Relaxed structures from a DFT study of the reaction Br* + H* → HBr(g) (recombinative desorption) at an adatom and the nearest rest atom (Ge-Br and Sn-H) on otherwise clean Ge(111)-2×2 with adatoms

They can include metastable forms and reference structures, such as a clean host or a free molecule. Learned potentials proposed many of the starting structures, and made any amorphous part.

A slab (BrGe98H13Sn), relaxed in r2SCAN+rVV10 with the first 36 atoms held:
113
Lattice="13.8573 0 0 6.9286 12.0007 0 0 0 30" pbc="T T F"
H 0 0 6
H 6.929 0 6
H 3.464 2 6
H 10.393 2 6
H 6.929 4 6
H 13.857 4 6
H 3.464 6 6
H 10.393 6 6
H 6.929 8.001 6
H 13.857 8.001 6
H 10.393 10.001 6
H 17.322 10.001 6
Ge 0 0 7.54
Ge 6.929 0 7.54
Ge 3.464 2 7.54
Ge 10.393 2 7.54
Ge 6.929 4 7.54
Ge 13.857 4 7.54
Ge 3.464 6 7.54
Ge 10.393 6 7.54
Ge 6.929 8.001 7.54
Ge 13.857 8.001 7.54
Ge 10.393 10.001 7.54
Ge 17.322 10.001 7.54
Ge 2.309 0 8.357
Ge 9.238 0 8.357
Ge 5.774 2 8.357
Ge 12.703 2 8.357
Ge 2.309 4 8.357
Ge 9.238 4 8.357
Ge 5.774 6 8.357
Ge 12.703 6 8.357
Ge 9.238 8.001 8.357
Ge 16.167 8.001 8.357
Ge 5.774 10.001 8.357
Ge 12.703 10.001 8.357
Ge 2.305 0.009 10.811
Ge 5.771 2 10.757
Ge 12.703 2 10.805
Ge 2.305 3.992 10.811
Ge 9.235 4.006 10.807
Ge 5.783 6.001 10.811
Ge 12.704 6.003 10.756
Ge 9.235 7.997 10.808
Ge 16.164 8.005 10.808
Ge 5.775 9.998 10.756
Ge 12.712 10.001 10.811
Ge 16.164 11.996 10.808
Ge 4.632 0.02 11.603
Ge 8.049 1.999 11.593
Ge 4.632 3.979 11.602
Ge 11.564 4.03 11.589
Ge 14.989 5.999 11.6
Ge 4.631 8.02 11.6
Ge 11.56 7.98 11.6
Ge 8.06 10.002 11.6
Ge 18.493 11.97 11.59
Ge 15.002 2 11.662
Ge 8.088 6.002 11.663
Ge 15.017 9.998 11.663
Ge 8.021 2.001 14.034
Ge 11.582 4.067 14.026
Ge 18.511 11.935 14.028
Ge 4.665 0.064 14.062
Ge 14.986 2.001 14.134
Ge 4.666 3.936 14.061
Ge 8.095 6.013 14.135
Ge 14.92 5.991 14.055
Ge 11.587 7.918 14.054
Ge 18.514 8.083 14.055
Ge 7.991 10.012 14.055
Ge 15.024 9.99 14.136
Ge 10.402 2 14.484
Ge 17.318 6.005 14.481
Ge 10.389 9.992 14.482
Ge 13.843 0.01 15.017
Ge 3.435 2 14.964
Ge 6.954 4.014 14.982
Ge 13.843 3.991 15.016
Ge 10.391 5.988 15.016
Ge 6.932 7.997 15
Ge 13.861 8.004 15.002
Ge 17.319 10.013 15.018
Ge 13.883 11.986 14.984
Ge 10.402 2.008 16.818
Ge 17.299 6.037 16.877
Ge 10.374 9.994 16.878
Ge 3.366 2.008 17.453
Ge 7.004 4.081 17.477
Ge 13.704 4.133 17.524
Ge 10.575 6.001 17.522
Ge 13.775 7.817 17.504
Ge 6.852 8.192 17.503
Ge 17.503 10.014 17.526
Ge 13.938 11.927 17.48
Ge 20.629 11.876 17.524
Ge 16.142 4.155 18.043
Ge 5.65 6.076 18.041
Ge 16.213 7.937 18.048
Ge 9.288 8.077 18.04
Ge 12.579 9.932 18.044
Ge 9.21 11.86 18.048
Ge 9.412 0.15 18.106
Ge 12.511 2.003 18.103
Ge 9.407 3.862 18.105
Sn 5.772 2.002 18.395
Ge 12.698 6.002 18.781
Ge 19.629 10.001 18.782
Ge 17.308 6.023 19.484
Ge 10.377 9.981 19.485
Ge 10.413 2.007 19.674
H 5.745 2.003 20.113
Br 10.399 2.008 22.027

A slab (Ge98H12Sn), relaxed in r2SCAN+rVV10 with the first 36 atoms held:
111
Lattice="13.8573 0 0 6.9286 12.0007 0 0 0 30" pbc="T T F"
H 0 0 6
H 6.929 0 6
H 3.464 2 6
H 10.393 2 6
H 6.929 4 6
H 13.857 4 6
H 3.464 6 6
H 10.393 6 6
H 6.929 8.001 6
H 13.857 8.001 6
H 10.393 10.001 6
H 17.322 10.001 6
Ge 0 0 7.54
Ge 6.929 0 7.54
Ge 3.464 2 7.54
Ge 10.393 2 7.54
Ge 6.929 4 7.54
Ge 13.857 4 7.54
Ge 3.464 6 7.54
Ge 10.393 6 7.54
Ge 6.929 8.001 7.54
Ge 13.857 8.001 7.54
Ge 10.393 10.001 7.54
Ge 17.322 10.001 7.54
Ge 2.309 0 8.357
Ge 9.238 0 8.357
Ge 5.774 2 8.357
Ge 12.703 2 8.357
Ge 2.309 4 8.357
Ge 9.238 4 8.357
Ge 5.774 6 8.357
Ge 12.703 6 8.357
Ge 9.238 8.001 8.357
Ge 16.167 8.001 8.357
Ge 5.774 10.001 8.357
Ge 12.703 10.001 8.357
Ge 2.306 0.009 10.807
Ge 5.774 2 10.761
Ge 12.712 2.001 10.807
Ge 2.306 3.992 10.808
Ge 9.232 4.008 10.807
Ge 5.783 6 10.808
Ge 12.702 6 10.759
Ge 9.233 7.993 10.807
Ge 16.162 8.009 10.807
Ge 5.774 10.001 10.759
Ge 12.712 10.002 10.808
Ge 16.161 11.993 10.808
Ge 4.631 0.02 11.599
Ge 8.06 2 11.599
Ge 4.631 3.979 11.598
Ge 11.558 4.019 11.593
Ge 14.99 5.999 11.593
Ge 4.631 8.019 11.592
Ge 11.559 7.981 11.593
Ge 8.062 10.001 11.593
Ge 18.487 11.981 11.593
Ge 1.155 2 11.671
Ge 8.084 6 11.671
Ge 15.012 10 11.671
Ge 11.588 4.077 14.042
Ge 14.925 6.001 14.042
Ge 11.592 7.927 14.042
Ge 4.662 8.076 14.042
Ge 7.996 10.004 14.042
Ge 18.518 11.926 14.042
Ge 4.661 0.075 14.052
Ge 7.997 2.002 14.052
Ge 15.011 2.002 14.147
Ge 4.662 3.926 14.051
Ge 8.083 6.002 14.147
Ge 15.011 10.002 14.147
Ge 10.394 1.999 14.468
Ge 3.464 6 14.467
Ge 10.393 9.998 14.468
Ge 13.859 0.006 14.999
Ge 3.456 2.001 15.007
Ge 6.933 4.008 15.006
Ge 13.858 3.996 14.998
Ge 10.387 6.002 14.999
Ge 6.932 7.998 14.998
Ge 13.861 8.005 14.999
Ge 17.316 10 14.999
Ge 13.861 11.994 15.006
Ge 10.394 2.016 16.859
Ge 17.308 6.025 16.858
Ge 10.381 10.009 16.859
Ge 6.873 0.097 17.509
Ge 3.569 2.01 17.508
Ge 6.868 3.915 17.508
Ge 13.748 4.16 17.499
Ge 10.578 6.026 17.499
Ge 13.77 7.838 17.499
Ge 6.846 8.176 17.499
Ge 17.507 9.995 17.499
Ge 20.672 11.854 17.499
Ge 9.314 0.08 18.004
Ge 12.595 2.006 18.026
Ge 9.31 3.938 18.008
Ge 16.189 4.111 18.003
Ge 5.668 6.037 18.002
Ge 16.213 7.922 18.03
Ge 9.288 8.098 18.025
Ge 12.596 9.975 18.003
Ge 9.257 11.908 18.007
Ge 12.7 6.004 18.769
Ge 19.629 10.005 18.769
Sn 5.772 2.004 19.012
Ge 10.389 2.005 19.446
Ge 17.32 6.005 19.445
Ge 10.39 10.007 19.445
